First-principles data

- α-cristobalite SiO$_2$(101) surface with 4.9 single silanol groups per nm², band of the symmetric C-H stretch of CH3 bonded to N (2 modes per cell) at the reacting site before the step O-Hf(C5H5)(NMe2)(OH)* + H2O → O-Hf(C5H5)(OH)2* + HNMe2 (earlier: HfCp(NMe2)3 binds at O-H and loses NMe2 as HNMe2, then H2O replaces the grafted group's NMe2 with OH, releasing HNMe2), cell area 1.6 nm²: PBEsol (remark: not checked against measurements) IR intensity per cell from the dynamic dipole normal to the surface 70 km/mol
- H/Si(111) at 1 ML coverage (one H atop each surface Si), band of the bend of SiH bonded to three Si (8 modes per cell) at the reacting site after the step Si-H* + Hf(NEtMe)4 → Si-Hf(NEtMe)3* + HNEtMe, cell area 1.2 nm²: PBEsol (remark: not checked against measurements; the product may have lower forms) IR intensity per cell from the dynamic dipole normal to the surface 0.0 km/mol
- β-Si3N4(0001) with 6.0 NH2 and 6.0 NH per nm², band of the Si-N stretch of NH2 bonded to Si (mixed with the motion of the slab's own bonds; 5 modes per cell) at the reacting site before the step N-H* + Hf(NMe2)4 → N-Hf(NMe2)3* + HNMe2, 1.5 nm² cell: r²SCAN+rVV10 (remark: not checked against measurements) IR intensity per cell from the dynamic dipole normal to the surface 110 km/mol